DFT-r2SCAN predicts that Ga2 Ti3 V1 in P-3m1, #164 has a volume-normalised absorption cross-section of a small spherical particle in water over 400–700 nm of 11 μm²/μm³ and a volume-normalised absorption cross-section of a small spherical particle in water over 700–1350 nm of 3.6 μm²/μm³.